Computed values

compound & symmetry & system & method & theoretical band gap [eV] & experiment \\
\hline
rutile zinc fluoride & - & - & HSE06@PBE & 5.94 & band gap 7.0 eV \\
ScN (scandium nitride) & #194 & +1.5% equibiaxial strain in (0001) & PBE0 & 2.15 & unstrained ScN (Fm-3m): band gap 0.9 eV \\
CdS$_2$Zn & #115 & -1.5% equibiaxial strain in (001) & HSE06 & 2.13 & - \\
Zn2CdWO6 & Imm2 & - & r2SCAN & 1.74 & - \\